orthorhombic Mg3Ga13 (space group Amm2) by r2SCAN+rVV10 → density of states within about 0.4 eV of the Fermi level 0.338 states/eV per atom
tetragonal CaNiSi3 (space group I4mm) by r2SCAN → density of states within about 0.4 eV of the Fermi level 0.264 states/eV per atom